Ga1 Si1 Te1 (R3̄m, rhombohedral) was studied in r2SCAN+rVV10, where its formation enthalpy equals -0.2 eV/atom.

A (303̄1) slab of Ge4 La1 Ni6 (P6̄m2, hexagonal) (non-spin-polarized) was studied in r²SCAN, where its surface energy equals 1.4 J/m2.